First-principles data

tungsten ruthenium oxide (WRuO4) [P-421m], (001) surface, 11.3 Å film by DFT-PBEsol -> IP 5.3 eV
magnesium zinc sulfide (MgZn2S3), film, in (010) orientation,, about 12 Å thick ({110} on the underlying cubic axes), with Se for the outermost S by PBE0@PBE -> IP 6.7 eV
Mg5S4Te(100) [I-4m2], 4.1 Å film by DFT-PBEsol -> IP 4.5 eV
SrCeO3 (strontium cerate) [P3m1], (11-20) surface, 7.7 Å film by DFT-HSE06 -> IP 5.2 eV
PbCdS2 [R-3m], (11-20) surface, 4.0 Å film by PBE+D3 -> IP 5.0 eV
BiSbSeTe2 [R3m], freestanding sheet, 2 layers by PBE+D3 (remark: doubtful) -> IP 5.0 eV
Ge2SSe, neutral Se vacancy in a sheet, 32-atom cell by PBE0@PBE -> IP 5.0 eV
Mo3S4Te2 [Cm], sheet, 2 layers by PBE+D3(BJ) (remark: doubtful) -> IP 3.8 eV
Si2GeN4(010) [P21/m], 7.4 Å film by DFT-PBE -> IP 5.8 eV
cubic lithium sulfide(110), 10.1 Å film by WC -> IP 5.5 eV
In2Al3As4Sb(11-20) [R3m], 4.3 Å film by DFT-PBE -> IP 5.3 eV
PbSb2O6-type CaSb2O6 [P-31m], (11-20) surface, 5.3 Å film by DFT-PBEsol -> IP 7.3 eV
Hg2SSe(010) [Cm], 4.3 Å film by DFT-PBE -> IP 5.5 eV
NaCl-type calcium telluride(001), 9.4 Å film by DFT-r2SCAN -> IP 4.8 eV
tetragonal gamma-lithium aluminate(001), 6.3 Å film by PBE+D3 -> IP 6.5 eV
WZ gallium arsenide(11-20), 10.0 Å film by HSE06@PBE -> IP 5.5 eV; vs experimental value: GaAs (F-43m): ionisation energy = 5.5 eV (photoemission threshold)